First-principles data

Sr2CoTaO6 (space group Fm-3m), Li substituting for Sr, at the chemical potential limit most favorable to the defect by r²SCAN with HSE06 band edges (remark: further charges may be stable) → E_f(q = -1, EF = E_VBM) 3.79 eV
La4NiO8 (space group Cmmm), O vacancy, 4j site at (0, 0.31, 0.5), in equilibrium with the host's decomposition products by r²SCAN with HSE06 band edges (remark: further charges may be stable; By its imaginary polar vibration the perfect crystal would distort at 0 K, and these numbers are for the undistorted form) → E_f(q = +2, EF = E_VBM) -1.58 eV, E_f(q = +1, EF = E_VBM) -0.48 eV
GaAlP2 (space group I-42d), P vacancy, in the growth that favours it most by r²SCAN with HSE06 band edges (remark: further charges may be stable) → E_f(q = -3, EF = E_VBM) 9.47 eV
SrMg3TiN4 (space group I4_1/a), Ho substituting for Sr, at the chemical potential limit most favorable to the defect by r²SCAN with HSE06 band edges (remark: further charges may be stable) → E_f(q = +1, EF = E_VBM) -0.89 eV, E_f(q = 0, EF = E_VBM) 2.12 eV, E_f(q = -1, EF = E_VBM) 5.74 eV, E_f(q = -2, EF = E_VBM) 9.32 eV, E_f(q = -3, EF = E_VBM) 13.06 eV